DFT results

At the DFT-LDA level, Na$_2$MoF$_6$ (space group P$\bar{3}$1m) ((10$\bar{1}$0) plane strained biaxially by +0.75%) shows a magnetic moment of 0.22 μ_B/atom.

At the r2SCAN meta-GGA level, RaCrS$_2$ (space group P4/nmm) ((001) plane strained biaxially by +4.5%) shows a magnetic moment of 1.00 μ_B/atom.

According to MS-B86bl, NbFe$_3$ (space group Pm$\bar{3}$m) has a magnetic moment of 0.70 μ_B/atom.

According to HSE06 hybrid DFT, NbMoTi$_2$O$_8$ (space group C222) ((001) plane strained biaxially by -4.5%) has a magnetic moment of 0.25 μ_B/atom.

At the PBEsol+SOC level, Cu$_4$MnSi$_2$S$_7$ (space group C2) shows a magnetic moment of 0.36 μ_B/atom.

At the r2SCAN meta-GGA level, Co$_4$NiPt$_3$ (space group Cm) (keeping the Co$_4$PdPt$_3$ lattice) shows a magnetic moment of 1.25 μ_B/atom.

At the PBEsol+SOC level, NbCoNiAl (space group F$\bar{4}$3m) (remark: doubtful) shows a magnetic moment of 0.13 μ_B/atom.

At the rVV10 level, Np2Te5 (space group P42/nmc) (remark: doubtful: the k-mesh, or the interpolation on it, may be too coarse) shows a magnetic moment of 0.92 μ_B/atom.

According to mBEEF, Cr2OTeBr2 (space group Pmmn) (at 1 GPa) has a magnetic moment of 1.06 μ_B/atom.

According to DFT (PBEsol), CsCo$_2$Se$_2$ (space group I4/mmm) has a magnetic moment of 0.35 μ_B/atom.

According to HSEsol, C$_4$H$_{12}$Br$_4$FeAs (space group F$\bar{4}$3m) (external pressure of 2 GPa) has a magnetic moment of 0.23 μ_B/atom.

According to DFT (PBEsol), Eu2PtCuAl4 (space group Amm2) has a magnetic moment of 1.75 μ_B/atom.